Calculated properties

Formula & Case & Theory & Remark & Result \\
\hline
amorphous Si3N4 with 4.3 NH2 and 4.3 NH per nm² & etch step (*N)2(*NH)Si(NH2) + HF(g) → (*N)2(*NH)SiF + NH3(g) (HF replacing NH2), at the Si that starts bonded to N at 1.71, N at 1.71, N at 1.81 and N at 1.85 Å, whose 1.71 Å bond breaks, 1.16 nm² cell & transition-state theory on HSE06-D3(BJ)//r2SCAN+rVV10 & r2SCAN+rVV10 missed its lab check on barriers; a proton is already shared or passed in the adsorbed state; its edge-sharing tetrahedra may be unusually reactive; one patch of a glass that a learned potential made; one site of one small amorphous model; other bonds change too; the surface is metastable, as it has a lower form & log10 k (k in s⁻¹, reaction from the adsorbed state, 25 °C) -6.0; log10 k (k in s⁻¹, reaction from the adsorbed state, 250 °C) 2.1; log10 k (k in s⁻¹, reaction from the adsorbed state, 600 °C) 6.4 \\
otherwise hydrogen-covered silicon (110) surface & reaction Si2H6(g) → Si2H5* + H* (dissociative adsorption) at two top atoms that face each other across a trough (bare Si and bare Si), 1.25 nm² supercell & transition-state theory on HSE06-D3(BJ)//r2SCAN+rVV10 & r2SCAN+rVV10 missed its lab check on barriers; a barrierless path may exist & log10 of the surface reaction rate constant in s⁻¹, starting from the adsorbed state, at 1000 °C 11.5 \\
amorphous InGaZnO$_4$ with 6.9 × 10¹⁴ OH groups/cm² & reaction O-H* + In(NMe2)3 → O-In(NMe2)2* + HNMe2 (first ligand exchange), cell area 1.16 nm² & transition-state theory on HSE06-D3(BJ)//r2SCAN+rVV10 & r2SCAN+rVV10 missed its lab check on barriers; a barrierless path may exist; a higher saddle may lie on the way; a lower path may exist; one patch of a glass that a learned potential made; the products lie above the transition state & base-10 logarithm of the forward reaction rate constant (s⁻¹) from the adsorbed complex at 100 °C 4.6; base-10 logarithm of the forward reaction rate constant (s⁻¹) from the adsorbed complex at 200 °C 6.3; base-10 logarithm of the forward reaction rate constant (s⁻¹) from the adsorbed complex at 300 °C 7.5; base-10 logarithm of the forward reaction rate constant (s⁻¹) from the adsorbed complex at 400 °C 8.3 \\
low-cristobalite SiO$_2$(101) with 4.9 single silanol groups per square nanometre & reaction O-Sb(OEt)2* + H2S → O-Sb(OEt)(SH)* + EtOH (co-reactant's ligand exchange; following O-H* + Sb(OEt)3 → O-Sb(OEt)2* + EtOH; the grafted Sb is bonded to one O of the surface), 1.63 nm² supercell & transition-state theory on ωB97M-V//r2SCAN+rVV10 with a CCSD(T) cluster correction & r2SCAN+rVV10 missed its lab check on barriers & log10 of the surface reaction rate constant in s⁻¹, starting from the adsorbed state, at 300 °C 6.5; log10 of the surface reaction rate constant in s⁻¹, starting from the adsorbed state, at 400 °C 7.2 \\
bare Pt(111) & reaction W(CO)5* → W(CO)4* + CO* (further dissociation; following W(CO)6 → W(CO)5* + CO*; the grafted W is bonded to four Pt of the surface), 1.07 nm² cell & transition-state theory on r2SCAN+rVV10 & not checked against measurements; its electronic state is in doubt & log10 k (k in s⁻¹) at 100 °C 10.1; log10 k (k in s⁻¹) at 200 °C 10.7; log10 k (k in s⁻¹) at 300 °C 11.1; log10 k (k in s⁻¹) at 400 °C 11.3 \\
Si(001)-(2×1) with no spectator adsorbates around the reaction site & reaction CH3* + H* → CH4(g) (recombinative desorption) at facing atoms of two dimer rows (Ge-CH3 and Ge-H), 2.36 nm² supercell & transition-state theory on RPBE//r2SCAN+rVV10 & r2SCAN+rVV10 missed its lab check on barriers; a bare dimer is flat rather than buckled in some state; a state with two lone dangling bonds may have a lower, spin-polarized form & log10 k (k in s⁻¹) at 400 °C -2.7; log10 k (k in s⁻¹) at 600 °C 1.0; log10 k (k in s⁻¹) at 800 °C 3.3; log10 k (k in s⁻¹) at 1000 °C 4.9 \\
H-passivated Ge(100)-(2×1), each dimer atom bonded to one H & reaction Ge-H* + AlCl3 → Ge-Cl* + AlHCl2 (ligand's swap with surface hydrogen), 1.28 nm² supercell & transition-state theory on r2SCAN+rVV10 & not checked against measurements; the products lie above the transition state & log10 of the surface reaction rate constant in s⁻¹, starting from the adsorbed state, at 300 °C 5.4; log10 of the surface reaction rate constant in s⁻¹, starting from the adsorbed state, at 400 °C 6.5 \\
(0001) surface of fluorinated α-Al$_2$O$_3$, 15.3 F atoms/nm² & ligand transfer F* + Al(CH3)3 → CH3* + AlF(CH3)2, which hands CH3 to a top Al atom (originally bonded to 3 O and 3 F; already with 1 CH3 in place of as many F), 1.37 nm² supercell & transition-state theory on ωB97M-V//r2SCAN+rVV10 & r2SCAN+rVV10 missed its lab check on barriers; a surface atom is also pulled from its site; other bonds change too; the products lie above the transition state & log10 of the surface reaction rate constant in s⁻¹ at 150 °C, from the adsorbed state -11.4; log10 of the surface reaction rate constant in s⁻¹ at 250 °C, from the adsorbed state -6.8; log10 of the surface reaction rate constant in s⁻¹ at 350 °C, from the adsorbed state -3.6 \\
OH-terminated anatase TiO$_2$(001) with 4.7 terminal OH groups per nm² & reaction O-H* + ZrCl4 → O-ZrCl3* + HCl (first ligand exchange), 1.28 nm² supercell & transition-state theory on ωB97M-V//r2SCAN+rVV10 & r2SCAN+rVV10 missed its lab check on barriers & log10 of the surface reaction rate constant in s⁻¹, starting from the adsorbed state, at 100 °C 0.4; log10 of the surface reaction rate constant in s⁻¹, starting from the adsorbed state, at 200 °C 3.0; log10 of the surface reaction rate constant in s⁻¹, starting from the adsorbed state, at 300 °C 4.7; log10 of the surface reaction rate constant in s⁻¹, starting from the adsorbed state, at 400 °C 5.9 \\
amorphous-phase AlOF & ligand transfer F* + Ga(NMe2)3 → NMe2* + GaF(NMe2)2, which hands NMe2 to a top Al atom (originally bonded to 4 F and 2 O), 1.39 nm² supercell & transition-state theory on r2SCAN+rVV10 & this method missed its lab check on barriers; a higher saddle may lie on the way; a lower path may exist; one site of one small amorphous model; the barrier may be largely the molecule's release from another site; the starting site has a lower form & log10 of the surface reaction rate constant in s⁻¹ at 150 °C, from the adsorbed state -29.1; log10 of the surface reaction rate constant in s⁻¹ at 250 °C, from the adsorbed state -21.3; log10 of the surface reaction rate constant in s⁻¹ at 350 °C, from the adsorbed state -16.0 \\
bare r-SnO$_2$(110) (r = rutile) & ligand transfer O* + Hacnac → O-H* + acnac* (acnac = 4-iminopent-2-en-2-olate), which hands acnac to a top Sn atom (originally bonded to 5 O), 1.29 nm² supercell & transition-state theory on HSE06-D3(BJ)//r2SCAN+rVV10 & not checked against measurements; sensitive to the slab's thickness & log10 of the surface reaction rate constant in s⁻¹ at 150 °C, from the adsorbed state 10.9; log10 of the surface reaction rate constant in s⁻¹ at 250 °C, from the adsorbed state 11.3; log10 of the surface reaction rate constant in s⁻¹ at 350 °C, from the adsorbed state 11.5 \\
clean (-111) facet of monoclinic HfO$_2$ & reaction TiCl3* → TiCl2* + Cl* (further dissociation; following TiCl4 → TiCl3* + Cl*; the grafted Ti is bonded to two O of the surface), 1.31 nm² supercell & transition-state theory on r2SCAN+rVV10 & not checked against measurements & log10 k (k in s⁻¹) at 100 °C 11.3; log10 k (k in s⁻¹) at 200 °C 11.5; log10 k (k in s⁻¹) at 300 °C 11.7; log10 k (k in s⁻¹) at 400 °C 11.8 \\